DFT results

Pb1 Rh1 (space group No. 191) | DFT (r2SCAN) | plasma frequency 5.22 eV | rms Fermi velocity 8.31 ×10⁵ m/s | resistivity times mean free path 15.6 ×10⁻¹⁶ Ω m² | lowest plasma frequency 2.70 eV | highest plasma frequency 8.19 eV | resistivity times mean free path along best axis 6.56 ×10⁻¹⁶ Ω m²